Compound  Symmetry  Theory  Result
tetragonal TlAu2Li5  I4/mmm  r2SCAN  states at Fermi level with spin-orbit coupling 0.32 per eV per atom
CuMgP2O7  P21/c  r2SCAN  nearest neighbours (P–O) 1.50 Å; nearest neighbours (Cu–O) 1.93 Å; nearest neighbours (Mg–O) 2.02 Å